Simulation summary

Task: estimate the DFT (r2SCAN) result for Zr₂N₂O [No. 139].
Answer: calculated band gap 2.04 eV

Task: estimate the DFT (PBEsol) result for neutral V_Ru (next to 2 Co, 4 Ge, 4 Ru and 4 Si) in Ru₃Co₃Ge₂Si₄ [No. 38] (36-site supercell, all Δμ = 0 relative to the elemental phases).
Answer: formation energy 0.86 eV

Task: estimate the r²SCAN+SOC result for a (110) slab of MgPdAuZn [No. 216] (8.8 Å thick layer).
Answer: density of states within about 0.2 eV of the Fermi level 0.348 states/eV per atom

Task: estimate the DFT (PBEsol) result for the (10-11) surface of Pt6Zn8Al [R-3] (11.7 Å film).
Answer: surface energy 1.41 J/m2

Task: estimate the rVV10 result for BiTe₂Br₄ [No. 2].
Answer: calculated smallest direct gap 0.810 eV

Q: What does DFT (PBEsol) give for a (112̄0) slab of RbEuS₂ [No. 166] (4.1 Å thick layer)?
A: The mean distance to the nearest neighbour is 2.792 Å, the distance between the film's outermost nuclei is 2.458 Å and the shortest distance between two atoms is 2.637 Å.

Task: estimate the DFT (PBEsol) result for the (001) surface of Sr2Sn [Pnma] (20.0 Å film) (remark: doubtful: the gap is so narrow that the bands may be crossed or inverted).
Answer: calculated band gap 0.12 eV

Q: What does PBEsol+D3(BJ) give for BaBi₂F₁₂ [No. 2]?
A: The calculated smallest direct gap is 2.600 eV.

Task: estimate the vdW-DF3-opt2 result for a slab model of the (101) surface of Mg₃Zr₄ (parent-cubic {771} orientation, with a thickness of about 9 Å).
Answer: density of states within about 0.2 eV of the Fermi level 1.113 states/eV per atom

Q: What does DFT (r2SCAN) give for In₆Ga₂PtO₈ [No. 225]?
A: The formation energy is -1.67 eV/atom.

Task: estimate the hybrid DFT (HSE06) result for Ni₆SnSe₂ [No. 107].
Answer: density of states within about 0.2 eV of the Fermi level 0.396 states/eV per atom

Q: What does hybrid DFT (HSE06) give for Pd7BiTe2 [I4/mmm]?
A: The calculated band gap is 0.00 eV.